compound, space group, method, imaginary part of the dielectric constant due to interband transitions at 3 eV, imaginary part of the dielectric constant due to interband transitions at 5 eV
Ir3RhY2Si4, P-4m2, r²SCAN, 10, 8.0
Y2GeSe, R-3m, r²SCAN+rVV10, 8.2, 7.4